Computed values

DFT-PBEsol gives Ti-for-Ni substitution at the (110) twin interface in MnP-type NiSi (area per solute atom of 0.68 nm²) (remark: not checked against measurements) a segregation energy at the most stable site, relative to a substitutional site in bulk NiSi (negative = favorable segregation) of -0.69 eV.